Computed values

tetragonal TiAg intermetallic in No. 129, C_{i}⁰, supercell of 32 atoms | DFT (LDA) | largest displacement of a host atom: 0.221 Å
monoclinic indium gallium aluminum nitride (InGaAlN3) in No. 4, (001) facet, 9.8-Å-thick slab | DFT (LDA) | surface energy γ: 2.19 J m⁻²
orthorhombic palladium nickel silicide (PdNiSi2) in No. 31, Zn_{Si} (site 2 of 2), 1 in every 16 substituted | DFT (PBE) | a-axis length: 3.351 Å | lattice constant b: 5.476 Å | cell parameter along the c axis: 5.991 Å | ⟨d⟩ from the doped site to its 8 NNs: 2.586 Å | lattice volume change on a per-atom basis: 0.213 %
orthorhombic Ni6InSnBiSb in No. 25 | DFT (PBEsol) | D_calc: 9.818 g cm⁻³ | mean nearest-neighbour distance: 2.489 Å | a-axis length: 4.186 Å | lattice constant b: 5.120 Å | cell parameter along the c axis: 7.232 Å | In–neighbour distance averaged over the 8 closest atoms: 2.684 Å